Computed values

We ran DD-RSH-CAM on Zr at the Ti position (Zr_Ti) in rutile titanium dioxide (space group P42/mnm, #136) (remark: this charge state isn't settled) and found that its displacement of the Zr atom from the lattice site (charge +2) is 0.11 Å.